DFT results

According to r2SCAN+U, La2Ni2O5 (C2/c) has a Neel temperature of 79 K, a mean field temperature of 130 K, a Curie Weiss temperature of -52 K, a magnon bandwidth of 44 meV, a fastest magnon speed of 13 km/s and a slowest magnon speed of 9.1 km/s.

According to r2SCAN+rVV10, Rb2GdYTe4 (P-3m1) has an electrons per atom (filled shells, Te 5s) of 1.7, a band centre from the valence band top (filled shells, Te 5s) of -9.96 eV, an electrons per atom (filled shells, Te 5p) of 4.8 and a band centre from the valence band top (filled shells, Te 5p) of -1.58 eV.